DFT results

HSE predicts that chalcopyrite CuGaS₂ ([110] axis strained by -3%, remaining dimensions unchanged) has a lowest zone-center optical phonon frequency (negative if imaginary) of 79.01 cm^-1.
optB88-vdW gives Li₂TeI₆ (space group P3̄1m) a lowest zone-center optical phonon frequency (negative if imaginary) of 47.93 cm^-1.